According to DFT-HSE06, monoclinic Cd3Zn2S3Te2 (Cm, No. 8) has an average volume per atom of 26.6 Å³/atom.
According to DFT-PBEsol, rhombohedral NiAgCu5 (R3m, No. 160) has an average volume per atom of 12.0 Å³/atom.
According to PET-OMat-S (machine-learned potential), monoclinic Ba2PtPd (P2_1/m, No. 11) has an average volume per atom of 31.1 Å³/atom.
According to DFT-r2SCAN, tetragonal Ti2WAl (P4/mmm, No. 123) has an average volume per atom of 16.1 Å³/atom.
According to SevenNet-l3i5 (machine-learned potential), cubic LiNbRhIn (F-43m, No. 216) has an average volume per atom of 16.4 Å³/atom.
According to SOGGA, rhombohedral Sc2IrPt3 (R-3m, No. 166) has an average volume per atom of 16.7 Å³/atom.
According to r²SCAN+D3(BJ), orthorhombic La2ZrScBiSb (Imm2, No. 44) has an average volume per atom of 28.7 Å³/atom.
According to DFT-r2SCAN, monoclinic Ba2HfZr2O8 (C2/m, No. 12) has an average volume per atom of 16.5 Å³/atom.